Computed values

- BiLiCl4 (C2/m): HSE06@PBE calculated min. direct gap 4.031 eV